Relaxed structures from a DFT study of the reaction SiCl3* + H* → SiCl2* + HCl(g) (elimination from an adsorbed fragment; the group's Cl leaves with the other site's H, and its Si atom bonds to that site) at neighbouring atoms of two dimers in one row (Ge-SiCl3 and Ge-H) on otherwise H-covered Ge(001)-2×1

They can include metastable forms and reference structures, such as a clean host or a free molecule. Learned potentials proposed many of the starting structures, and made any amorphous part.

A slab (Cl3Ge112H47Si), relaxed in r2SCAN+rVV10 with the first 64 atoms held:
163
Lattice="16.001 0 0 0 16.001 0 0 0 25" pbc="T T F"
H 2 0.829 6
H 6 0.829 6
H 10.001 0.829 6
H 14.001 0.829 6
H 2 3.171 6
H 6 3.171 6
H 10.001 3.171 6
H 14.001 3.171 6
H 2 4.829 6
H 6 4.829 6
H 10.001 4.829 6
H 14.001 4.829 6
H 2 7.171 6
H 6 7.171 6
H 10.001 7.171 6
H 14.001 7.171 6
H 2 8.83 6
H 6 8.83 6
H 10.001 8.83 6
H 14.001 8.83 6
H 2 11.172 6
H 6 11.172 6
H 10.001 11.172 6
H 14.001 11.172 6
H 2 12.83 6
H 6 12.83 6
H 10.001 12.83 6
H 14.001 12.83 6
H 2 15.172 6
H 6 15.172 6
H 10.001 15.172 6
H 14.001 15.172 6
Ge 2 2 7
Ge 6 2 7
Ge 10.001 2 7
Ge 14.001 2 7
Ge 2 6 7
Ge 6 6 7
Ge 10.001 6 7
Ge 14.001 6 7
Ge 2 10.001 7
Ge 6 10.001 7
Ge 10.001 10.001 7
Ge 14.001 10.001 7
Ge 2 14.001 7
Ge 6 14.001 7
Ge 10.001 14.001 7
Ge 14.001 14.001 7
Ge 0 2 8.414
Ge 4 2 8.414
Ge 8.001 2 8.414
Ge 12.001 2 8.414
Ge 0 6 8.414
Ge 4 6 8.414
Ge 8.001 6 8.414
Ge 12.001 6 8.414
Ge 0 10.001 8.414
Ge 4 10.001 8.414
Ge 8.001 10.001 8.414
Ge 12.001 10.001 8.414
Ge 0 14.001 8.414
Ge 4 14.001 8.414
Ge 8.001 14.001 8.414
Ge 12.001 14.001 8.414
Ge 4.032 0 9.822
Ge 7.969 0 9.822
Ge 12.034 0 9.821
Ge 15.972 0 9.822
Ge 4.029 4 9.822
Ge 7.967 4.001 9.823
Ge 12.034 4 9.821
Ge 15.969 4.001 9.824
Ge 4.03 8 9.823
Ge 7.967 8.001 9.823
Ge 12.033 8 9.822
Ge 15.971 8.001 9.824
Ge 4.029 12.001 9.822
Ge 7.967 12 9.823
Ge 12.034 12.001 9.82
Ge 15.97 12 9.824
Ge 10.003 0 11.145
Ge 10.002 3.997 11.145
Ge 10 8 11.147
Ge 10.003 12.005 11.144
Ge 2.001 0 11.151
Ge 2 4.001 11.152
Ge 2 8 11.154
Ge 2 11.999 11.152
Ge 6 0 11.32
Ge 14.003 0 11.319
Ge 5.996 3.999 11.32
Ge 13.999 4.001 11.322
Ge 5.998 8.001 11.322
Ge 14 8 11.321
Ge 5.996 12.002 11.32
Ge 13.999 12 11.322
Ge 2.002 2 12.514
Ge 10.004 1.998 12.509
Ge 2.001 6 12.517
Ge 10.004 5.998 12.506
Ge 2.002 10 12.518
Ge 10.005 10.004 12.505
Ge 2.002 14 12.514
Ge 10.004 14.003 12.509
Ge 5.999 2 12.783
Ge 14.003 1.999 12.782
Ge 5.987 5.999 12.783
Ge 13.998 6.002 12.785
Ge 5.988 10.002 12.783
Ge 13.999 9.999 12.785
Ge 5.999 14.001 12.783
Ge 14.004 14.002 12.782
Ge 0.119 2 14.073
Ge 3.882 2.001 14.076
Ge 8.121 1.999 14.065
Ge 11.885 1.998 14.069
Ge 0.115 5.999 14.072
Ge 3.878 6.003 14.087
Ge 8.114 5.982 14.053
Ge 11.877 5.998 14.076
Ge 0.115 10.002 14.073
Ge 3.879 9.997 14.088
Ge 8.115 10.02 14.051
Ge 11.877 10.003 14.076
Ge 0.119 14.001 14.073
Ge 3.882 13.999 14.076
Ge 8.121 14.003 14.066
Ge 11.885 14.003 14.069
Ge 0.753 0 15.334
Ge 3.248 -0.001 15.335
Ge 8.754 0 15.33
Ge 11.249 0 15.332
Ge 0.751 4 15.336
Ge 3.248 3.999 15.341
Ge 8.757 3.992 15.332
Ge 11.249 3.995 15.332
Ge 0.742 8 15.331
Ge 3.234 7.999 15.348
Ge 8.737 8.001 15.294
Ge 11.24 8.001 15.344
Ge 0.751 12.001 15.336
Ge 3.248 12.001 15.342
Ge 8.758 12.008 15.332
Ge 11.25 12.006 15.332
H 0.216 -0.001 16.775
H 3.783 0 16.777
H 8.216 0 16.771
H 11.784 0 16.774
H 0.212 3.998 16.776
H 3.781 3.997 16.784
H 8.231 3.975 16.774
H 11.784 3.998 16.774
H 0.2 8 16.77
H 3.739 7.998 16.797
H 11.743 8.002 16.797
H 0.212 12.001 16.776
H 3.781 12.006 16.784
H 8.232 12.023 16.774
H 11.784 12.004 16.774
Si 7.607 8.01 17.382
Cl 6.367 9.646 17.518
Cl 6.391 6.361 17.553
Cl 8.865 8.038 18.995

A slab (Cl2Ge112H46Si), relaxed in r2SCAN+rVV10 with the first 64 atoms held:
161
Lattice="16.001 0 0 0 16.001 0 0 0 25" pbc="T T F"
H 2 0.829 6
H 6 0.829 6
H 10.001 0.829 6
H 14.001 0.829 6
H 2 3.171 6
H 6 3.171 6
H 10.001 3.171 6
H 14.001 3.171 6
H 2 4.829 6
H 6 4.829 6
H 10.001 4.829 6
H 14.001 4.829 6
H 2 7.171 6
H 6 7.171 6
H 10.001 7.171 6
H 14.001 7.171 6
H 2 8.83 6
H 6 8.83 6
H 10.001 8.83 6
H 14.001 8.83 6
H 2 11.172 6
H 6 11.172 6
H 10.001 11.172 6
H 14.001 11.172 6
H 2 12.83 6
H 6 12.83 6
H 10.001 12.83 6
H 14.001 12.83 6
H 2 15.172 6
H 6 15.172 6
H 10.001 15.172 6
H 14.001 15.172 6
Ge 2 2 7
Ge 6 2 7
Ge 10.001 2 7
Ge 14.001 2 7
Ge 2 6 7
Ge 6 6 7
Ge 10.001 6 7
Ge 14.001 6 7
Ge 2 10.001 7
Ge 6 10.001 7
Ge 10.001 10.001 7
Ge 14.001 10.001 7
Ge 2 14.001 7
Ge 6 14.001 7
Ge 10.001 14.001 7
Ge 14.001 14.001 7
Ge 0 2 8.414
Ge 4 2 8.414
Ge 8.001 2 8.414
Ge 12.001 2 8.414
Ge 0 6 8.414
Ge 4 6 8.414
Ge 8.001 6 8.414
Ge 12.001 6 8.414
Ge 0 10.001 8.414
Ge 4 10.001 8.414
Ge 8.001 10.001 8.414
Ge 12.001 10.001 8.414
Ge 0 14.001 8.414
Ge 4 14.001 8.414
Ge 8.001 14.001 8.414
Ge 12.001 14.001 8.414
Ge 15.962 0 9.825
Ge 4.033 4.004 9.831
Ge 7.965 4.003 9.831
Ge 12.012 4.007 9.84
Ge 15.962 4.001 9.824
Ge 4.027 7.993 9.814
Ge 7.969 7.997 9.817
Ge 12.055 7.986 9.804
Ge 15.98 7.998 9.818
Ge 4.027 12.008 9.814
Ge 7.969 12.004 9.817
Ge 12.055 12.015 9.804
Ge 15.98 12.004 9.818
Ge 4.034 15.997 9.831
Ge 7.965 15.998 9.831
Ge 12.012 15.994 9.84
Ge 1.995 0.001 11.15
Ge 1.995 3.999 11.149
Ge 10.023 7.963 11.106
Ge 10.023 12.039 11.106
Ge 9.976 4.02 11.191
Ge 2.005 8.001 11.151
Ge 2.005 12.001 11.151
Ge 9.976 15.982 11.191
Ge 13.99 -0.001 11.326
Ge 6.006 4.008 11.343
Ge 13.99 4.001 11.326
Ge 5.99 7.987 11.304
Ge 14.015 7.991 11.309
Ge 5.991 12.015 11.304
Ge 14.015 12.011 11.309
Ge 6.006 15.993 11.343
Ge 10.121 10.001 12.363
Ge 1.994 2 12.514
Ge 9.988 2 12.533
Ge 1.99 5.999 12.511
Ge 2.028 10.001 12.515
Ge 1.991 14.002 12.511
Ge 9.962 6.036 12.578
Ge 9.962 13.965 12.578
Ge 5.981 10 12.718
Ge 14.044 10.001 12.744
Ge 5.996 2 12.798
Ge 13.991 2 12.789
Ge 5.999 6.018 12.819
Ge 13.989 6.003 12.789
Ge 5.999 13.983 12.818
Ge 13.989 13.999 12.789
Ge 8.19 10.001 13.767
Ge 11.933 10.001 14
Ge 0.11 2 14.074
Ge 3.872 2 14.079
Ge 8.111 2.001 14.096
Ge 11.874 2 14.087
Ge 0.109 6.002 14.073
Ge 3.867 6.002 14.075
Ge 11.874 6.014 14.097
Ge 0.136 10.001 14.056
Ge 3.904 10.001 14.089
Ge 0.109 14 14.072
Ge 3.867 13.999 14.076
Ge 11.874 13.987 14.097
Ge 8.086 6.066 14.202
Ge 8.085 13.936 14.202
Ge 0.743 -0.001 15.334
Ge 3.238 -0.001 15.337
Ge 0.743 4.001 15.334
Ge 3.238 4.001 15.337
Ge 0.748 8.004 15.326
Ge 3.241 8 15.339
Ge 11.269 8.058 15.307
Ge 8.773 8.217 15.343
Ge 8.773 11.786 15.342
Ge 11.268 11.944 15.307
Ge 0.748 11.998 15.326
Ge 3.241 12.002 15.34
Ge 8.748 4.004 15.38
Ge 11.246 4.005 15.353
Ge 8.748 15.998 15.38
Ge 11.246 15.996 15.353
H 11.815 8.111 16.744
H 11.814 11.892 16.744
H 8.239 0.048 16.831
H 11.791 0.001 16.792
H 0.205 4.002 16.776
H 3.773 4.004 16.779
H 8.24 3.952 16.831
H 11.79 4.001 16.792
H 0.204 8.015 16.765
H 3.757 7.983 16.786
H 0.204 11.985 16.765
H 3.755 12.02 16.787
H 0.204 15.999 16.775
H 3.773 15.998 16.779
Si 8.186 10.001 16.926
Cl 6.137 10.001 17.235
Cl 9.093 10.002 18.78
